Calculated properties

formula  space group  system  functional  remark  result
CuHgSeBr  Pmma, orthorhombic  vacancy on the Hg sublattice (V_{Hg}), site 2f at 0.25 0.5 0.72  r²SCAN+rVV10 with HSE06 band edges  further charges may be stable  unpaired electron count at charge 0 0.00; unpaired electron count at charge -1 1; unpaired electron count at charge -2 0.00
BiInO4(010)  P2/c, monoclinic  outermost layer 2 O, subsurface In  r2SCAN meta-GGA  -  specific surface energy 1.13 J m⁻²
YScSb(100)  P4/nmm, tetragonal  outermost layer a half layer of YScSb, subsurface YScSb  r2SCAN meta-GGA  -  specific surface energy 1.29 J m⁻²
La3AlCrS7  P21  (10-1) surface, ending in S over S and La  r2SCAN meta-GGA  -  shift of the outer S atoms toward the vacuum, relative to the slab midplane -0.21 Å
V3SiC(100)  Pnma, orthorhombic  outermost layer V (out of VC), subsurface V, C (out of VC) and Si  r2SCAN meta-GGA  -  mean in-plane tensile surface stress 1.7 N/m
Ba2BiInS5  Cmc21  F on S's site, site 4a at 0 0.5 0.91, in the growth that favours it most  r²SCAN+rVV10 with HSE06 band edges  -  defect formation energy at mid-gap 0.86 eV
Hg3CdTe4(010)  Pmn2_1, orthorhombic  outermost layer Hg2Te2, subsurface HgCdTe2  r²SCAN+rVV10  -  shift of the outer Hg atoms toward the vacuum, relative to the slab midplane -0.71 Å; shift of the outer Te atoms toward the vacuum, relative to the slab midplane 0.27 Å
BaAu2O4  I4_1/a, tetragonal  C atom occupying an O lattice site (C_{O})  HSE06 hybrid DFT  further charges may be stable  acceptor ionization energy (−1/0) 2.11 eV; transition level ε(−1/0) measured down from the CBM 0.99 eV; transition level ε(−2/−1) measured from the VBM 2.62 eV; transition level ε(−2/−1) measured down from the CBM 0.48 eV
HfZrO4  Pc, monoclinic  complex formed by a La atom occupying a Hf lattice site and a Mg atom occupying a Hf lattice site (La_{Hf}–Mg_{Hf}), an ordered alloy  HSE06 hybrid DFT  the host may rearrange around Mg_Hf(+1); a lower state of Mg_Hf(+1) may be missing  E_bind ((La_{Hf}-Mg_{Hf})^0 formed from La_{Hf}^-1 + Mg_{Hf}^+1, positive if bound) 1.31 eV
NixMg1−xWO4 (x = 0.5)  P2/c, monoclinic  random solid solution  HSE06 hybrid DFT  -  calculated bandgap 4.31 eV
YAlTeO6  P-31c, trigonal  antisite Al on the Y sublattice (Al_{Y}), in the growth that favours it most  r²SCAN with HSE06 band edges  further charges may be stable  formation energy E_f of the defect with charge +2 for a Fermi level at the top of the valence band 2.05 eV; formation energy E_f of the defect with charge +1 for a Fermi level at the top of the valence band 1.67 eV; formation energy E_f of the defect with charge 0 for a Fermi level at the top of the valence band 2.90 eV
Co2MnGe(110)  Fm-3m, cubic  outermost layer Co2MnGe, subsurface Co2MnGe  r2SCAN meta-GGA  -  atom-projected moment m of the Co atoms closest to the surface 1.42 Bohr magnetons; atom-projected moment m of the Mn atoms closest to the surface 3.63 Bohr magnetons
MgHgSe2  P-4m2, tetragonal  antisite Se on the Hg sublattice (Se_{Hg})  HSE06 hybrid DFT  -  transition level ε(+1/+2) measured from the VBM 0.38 eV; transition level ε(+1/+2) measured down from the CBM 1.13 eV; transition level ε(0/+1) measured from the VBM 0.51 eV; donor ionization energy (0/+1) 1.00 eV; transition level ε(−2/0) measured from the VBM 1.50 eV; transition level ε(−2/0) measured down from the CBM 0.01 eV
Y2OS2(001)  P2_1/c, monoclinic  outermost layer S, subsurface S and O  r2SCAN meta-GGA  -  specific surface energy 0.87 J m⁻²
Ca8AsP3I4  R-3m, rhombohedral  vacancy on the Ca sublattice (V_{Ca}), site 6c at 0 0 0.27  r²SCAN+rVV10 with HSE06 band edges  -  unpaired electron count at charge -1 1; unpaired electron count at charge -2 0.00
AgHg2GaS4  I-42m, tetragonal  Mn atom occupying a Ga lattice site (Mn_{Ga})  r²SCAN with HSE06 band edges  further charges may be stable  transition level ε(+1/+2) measured from the VBM 0.14 eV; transition level ε(+1/+2) measured down from the CBM 1.05 eV; transition level ε(0/+1) measured from the VBM 0.49 eV; donor ionization energy (0/+1) 0.70 eV; acceptor ionization energy (−1/0) 0.72 eV; transition level ε(−1/0) measured down from the CBM 0.46 eV